Calculated properties

We ran RPBE//rev-vdW-DF2 on the reaction CH3OH* → CH3* + OH* on Ru(0001) precovered with 1.9 (EtCp) per nm² (1.59 nm² cell) (remark: a structure isn't fully relaxed) and found that its activation barrier from the adsorbed reactant is 1.83 eV, its reverse activation barrier from the separately adsorbed products is 1.90 eV and its energy of the transition state relative to the gas-phase reactant is 1.85 eV. When the reaction Mo(CH2CHCH2)Cp(CO)2* → Mo(CH2CHCH)Cp(CO)2* + H* on Mo(110) precovered with 1.1 (Cp) per nm² (1.75 nm² cell) is calculated with optB88-vdW//rev-vdW-DF2 (remark: the same calculation in rev-vdW-DF2 missed its lab check on clean surfaces' barriers; it may split as it lands), the activation barrier from the adsorbed reactant is 0.64 eV.